α-cristobalite SiO₂(101) with a surface NH₂ density of 4.9 nm⁻², band of the N-H stretch of weakly hydrogen-bonded NH2 bonded to Hf and Si (one mode per cell) at the reacting site after the step N-H* + HfCl4 → N-HfCl3* + HCl, 1.6 nm² surface cell / DFT (PBEsol) (remark: not checked against measurements; one of several forms of this termination; the product may have lower forms) / infrared intensity (per cell, field normal to the surface) 0.2 km/mol